First-principles data

1. near-interface oxygen vacancy in the a-HfO2/a-In2O3 stack with 2 Al substituted for 2 Hf next to the vacancy, 5.4 Å into the amorphous HfO2 from interface 1: r²SCAN (remark: one site in one model; a nearby site is lower; a lower state of another sort isn't counted; a lower structure may be missing; includes a wider rearrangement of the stack; not checked against measurements) passivation reaction energy (negative if exothermic) exchanging atoms with fcc Al and hcp Hf (Fermi level at mid-gap of amorphous In2O3) 5.48 eV